Computed values

[r²SCAN+rVV10 with HSE06 band edges] zinc blende indium(III) arsenide, Cl_i center (remark: a lower state may be missing; this method missed its lab check): highest stable charge = 1 e, lowest stable charge = 0.00 e
[HSE06 hybrid DFT] α-Ga2O3 in R-3c, Hf on Ga's site (remark: a further charge may be stable; this method missed its lab check): highest stable charge = 1 e, lowest stable charge = 0.00 e
[HSE06 hybrid DFT] w-indium(III) nitride, Ge_In center (remark: a further charge may be stable; this method missed its lab check): highest stable charge = 1 e, lowest stable charge = 0.00 e
[HSE06 hybrid DFT] quartz (silicon dioxide) in P3_221, Al_i center (remark: a lower state may be missing; this method missed its lab check): highest stable charge = 3 e, lowest stable charge = -1 e
[r²SCAN with HSE06 band edges] c-boron nitride, Cu at the B position (remark: this method missed its lab check): highest stable charge = 1 e, lowest stable charge = -2 e
[HSE06 hybrid DFT] 3C-SiC in F-43m, Rh on C's site: highest stable charge = 1 e, lowest stable charge = 0.00 e
[HSE06 hybrid DFT] indium gallium zinc oxide in R3m, Br_O center, at the 3a Wyckoff position with 1 Ga + 3 Zn neighbours, average distance 1.98 Å (remark: a further charge may be stable; this method missed its lab check): highest stable charge = 1 e, lowest stable charge = 0.00 e
[HSE06 hybrid DFT] ordered Ge0.25Si0.75 in P-4m2, Ta_Ge center, ordered phase of the alloy (remark: this method missed its lab check): highest stable charge = 1 e, lowest stable charge = -1 e
[HSE06 hybrid DFT] wurtzite CdS in P63mc, As on S's site (remark: a charge may not be stable; a further charge may be stable; not checked against measurements): highest stable charge = 5 e
[HSE06 hybrid DFT] ZrO2 in P42/nmc, Pt on Zr's site (remark: a further charge may be stable; the carriers may be the host's own; a charge may not be stable): highest stable charge = 6 e
[DD-RSH-CAM] tetragonal PTO, In_Pb center (remark: a further charge may be stable; this method missed its lab check): highest stable charge = 1 e, lowest stable charge = -1 e
[r²SCAN with HSE06 band edges] zinc blende boron arsenide, H_As center (remark: a further charge may be stable): highest stable charge = 1 e, lowest stable charge = -1 e
[r²SCAN with HSE06 band edges] ordered In0.125Al0.875N in Cm, As_N center, chemically ordered alloy, 2a site, 4 Al neighbors, mean bond length 1.94 Å (remark: a further charge may be stable; a charge may not be stable): highest stable charge = 6 e
[HSE06 hybrid DFT] ordered In0.75Al0.25As in P-43m, Sb_In center, ordered phase of the alloy (remark: a further charge may be stable): highest stable charge = 2 e, lowest stable charge = 0.00 e
[r²SCAN with HSE06 band edges] boron carbide in Cm, Cr_i center (remark: a lower state may be missing; a charge may not be stable): highest stable charge = 3 e
[HSE06 hybrid DFT] anatase titania, Ni_i center (remark: a further charge may be stable; a lower state may be missing; this method missed its lab check): highest stable charge = 4 e, lowest stable charge = 0.00 e